Computed values

At the r²SCAN level, Bi₂₄O₃₃(AsO₄)₂ (P222) shows an electrons per atom (filled shells, As 4p) of 1.2, a band centre from the valence band top (filled shells, As 4p) of -5.54 eV, an electrons per atom (filled shells, O 2p) of 5.0 and a band centre from the valence band top (filled shells, O 2p) of -3.13 eV. At the r2SCAN+U+rVV10 level, Rb3NaTi2Cl9 (Cm) shows a nearest neighbours (Ti–Cl) of 2.39 Å, a nearest neighbours (Na–Cl) of 2.63 Å and a nearest neighbours (Rb–Cl) of 3.42 Å.